RuAl (Pm-3m), randomly placed Pt atoms on Ru sites, 2.8 per 100 lattice sites, or 6% of the Ru sites, atoms at rest, averaged over directions / r²SCAN + Kubo-Greenwood on PBEsol geometries / ρ0: 3.9 uOhm cm / ρ_res/c (c = defect concentration): 1.4 μΩ cm per % of sites
trinickel aluminide (Ni3Al) (Pm-3m, cubic), Al randomly substituted for Ni, 5.8 per 100 lattice sites, or 8% of the Ni sites, begun with parallel moments, atoms at rest, averaged over directions, two spin channels in parallel / PBEsol + Kubo-Greenwood (remark: the extrapolation to zero broadening is over 20% unsure; spin mixing could raise it; spin-orbit coupling, which is left out, would probably raise it; any ferromagnetism of this host is weak, and may not be real) / ρ0: 52.4 uOhm cm / ρ_res/c (c = defect concentration): 9.1 μΩ cm per % of sites
nickel monoaluminide (NiAl) (Pm-3m, cubic), Pt randomly substituted for Ni, 6.1 per 100 lattice sites, or 12% of the Ni sites, atoms at rest, averaged over directions / r²SCAN + Kubo-Greenwood on PBEsol geometries (remark: spin-orbit coupling, which is left out, would probably raise it) / ρ0: 5.4 uOhm cm / ρ_res/c (c = defect concentration): 0.88 μΩ cm per % of sites
tungsten (W) (Im-3m, cubic), F randomly substituted for W, 6.0 per 100 lattice sites, atoms at rest, averaged over directions / LDA + Kubo-Greenwood on PBEsol geometries (remark: spin-orbit coupling, which is left out, would probably raise it; many defects may have changed form on relaxing) / ρ0: 67.0 uOhm cm / ρ_res/c (c = defect concentration): 11 μΩ cm per % of sites
aluminum (Al) (Fm-3m, cubic), Pd randomly substituted for Al, 2.9 per 100 lattice sites, atoms at rest, averaged over directions / PBEsol + Kubo-Greenwood / ρ0: 5.3 uOhm cm / ρ_res/c (c = defect concentration): 1.8 μΩ cm per % of sites